## Mn6S4SeTe [Cm]
DFT-PBEsol results
remark: not the ground state
net magnetic moment μ: 2.32 μB per atom

## CuPdPtFe [I-4m2]
DFT (LDA) results
net magnetic moment μ: 0.93 μB per atom